Calculated properties

rhombohedral MgCaSbI (R-3m, no. 166), two-dimensional crystal, 1 layer by HSE12+SOC → me* 0.25 m₀
triclinic Li6P2Te3Se5 (P1, no. 1) by DFT-r2SCAN (remark: doubtful) → me* 1.03 m₀
monoclinic NbTa5Li2O16 (Pc, no. 7) by DFT-r2SCAN (remark: doubtful) → me* 2.04 m₀
orthorhombic AlCuO2 (Cmcm, no. 63) by DFT-r2SCAN → me* 0.72 m₀
orthorhombic Ga3Ir3Ti2HfCa3 (Imm2, no. 44) by TM (remark: doubtful) → me* 1.01 m₀
monoclinic WMoBi4O12 (Cm, no. 8) by DFT-r2SCAN (remark: doubtful) → me* 4.49 m₀
tetragonal WGaInO6 (P-421m, no. 113) by vdW-DF-cx → me* 0.59 m₀
HgZn2S3 (P3m1) by DFT-r2SCAN → me* 0.14 m₀
tetragonal AlScAs2S8 (P-4, no. 81) by DFT-PBEsol → me* 0.64 m₀
monoclinic ScLiNaSbS4 (P2/m, no. 10) by DFT-PBEsol → me* 0.75 m₀
Cd2Ge2AsP3 (C2) by DFT-r2SCAN → me* 0.08 m₀
monoclinic GaAgMg2SeS3 (Cm, no. 8) by DFT-r2SCAN → me* 0.23 m₀
Cs4CrTe4 (I-42m) by DFT-PBEsol (remark: doubtful) → me* 1.64 m₀
rhombohedral Sn2Pb3S2Se3 (R3m, no. 160) by DFT-r2SCAN (remark: doubtful: the gap is so narrow that the bands may be inverted) → me* 0.11 m₀
Al2PAs (P21/m) by DFT-HSE06 → me* 0.23 m₀
triclinic PbSn5O8 (P-1, no. 2) by rev-vdW-DF2 (remark: doubtful) → me* 0.97 m₀